{"compound": "amorphous SiO2 with 4.1 OH per nm²", "system": "reaction [C4H10O3P]* + Mo(CO)6 → [C4H10O3P]Mo(CO)5* + CO at a full inhibitor layer of butylphosphonic acid (bound by BuPO3H2 + OH* → PC4H10O3* + H2O; 3.4 per nm²), 1.45 nm² cell", "method": "r2SCAN+rVV10", "remark": "an unconfirmed saddle; one patch of a glass that a learned potential made; the slab has a lower form", "reacting Mo-O distance at the transition state [Å]": 2.86, "reacting Mo-C distance at the transition state [Å]": 3.05}
{"compound": "amorphous Al2O3 surface bearing 7.2 OH groups per nm²", "system": "reaction Mo(CO)6 → Mo(CO)5* + CO at a full inhibitor layer of (dimethylamino)dimethyl(octyl)silane (bound by SiMe2(nOct)(NMe2) + H* → SiC10H23* + C2H7N; 2.7 per nm²), less one molecule per cell,, 1.11 nm² supercell", "method": "r2SCAN+rVV10", "remark": "an unconfirmed saddle; one patch of a glass that a learned potential made; the slab has a lower form", "reacting Mo-O distance at the transition state [Å]": 2.74, "reacting Mo-C distance at the transition state [Å]": 2.68}